[r2SCAN + spin-orbit coupling] ScCl₃ (scandium chloride) (space group R3̄): valence spin splitting = 0.00 meV, valence spin splitting coefficient α = 0.00 eV Å, conduction spin splitting = 0.00 meV, conduction spin splitting coefficient α = 0.00 eV Å